Zr2VC2N [P-3m1]
functional: vdW-DF-cx
D(E) averaged from about 0.2 eV below to about 0.2 eV above E_F: 0.236 states/eV per atom

Cd3ZnS3Te [Pm, #6], +1% biaxial strain in (010), no Poisson relaxation
functional: Stillinger-Weber (force field)
lowest zone-centre optic mode frequency (negative when imaginary): 78.54 1/cm

HfOHI [R-3m, #166]
functional: TASK
electron effective mass: 1.31 m_0

Hf3TiRh4Sb4 [P-43m, #215]
functional: EV93
remark: doubtful
mean clamped-ion dielectric constant: 16.09
isotropically averaged refractive index n(λ → ∞): 4.011

Rb2NaCaF6 [Fm-3m], at 12 GPa
functional: HSE06
lowest zone-centre optic mode frequency (negative when imaginary): -56.09 1/cm

AuTlBr4 [C2/m], -1.5% biaxial strain in the (010) plane
functional: r2SCAN+rVV10
lowest zone-centre optic mode frequency (negative when imaginary): 40.34 1/cm

ordered Cd0.4Hg0.6Te [I-4m2, #119]
functional: r2SCAN0
calculated band gap E_g: 1.07 eV

Li3SbSeS3 [Cm, #8]
functional: PBEsol
remark: doubtful
directional harmonic mean hole mass ⟨1/m_h*⟩⁻¹: 1.618 m_0